{"compound": "Zr₂Ge₂SeS", "space_group": "P4mm, #99", "method": "LDA", "E_form [eV atom⁻¹]": -1.25}
{"compound": "TaV₂ReS₈", "space_group": "P2/m, #10", "method": "rev-vdW-DF2", "E_form [eV atom⁻¹]": -0.91}
{"compound": "Na₆O₂ClBr", "space_group": "P4/mmm, #123", "method": "SevenNet-0 (machine-learned potential)", "E_form [eV atom⁻¹]": -1.47}
{"compound": "GeSiO₄", "space_group": "F4̄3m, #216", "method": "r2SCAN", "remark": "doubtful: it includes the strain energy of another functional's geometry", "E_form [eV atom⁻¹]": -2.31}